Simulation summary

With HSE06, we obtain for BaHg2P2 (P-3m1, No. 164) (remark: doubtful: it includes the strain energy of another functional's geometry) an enthalpy of formation of -0.46 eV atom⁻¹.
With r2SCAN+D3(BJ), we obtain for Na4SrTe2F2 (P4/mmm, No. 123) an enthalpy of formation of -1.82 eV atom⁻¹.
With r2SCAN+rVV10, we obtain for Mg6TiS8 (Fm-3m, No. 225) an enthalpy of formation of -1.71 eV atom⁻¹.
With r²SCAN, we obtain for In5PSb4 (Cmmm) an enthalpy of formation of 0.12 eV atom⁻¹.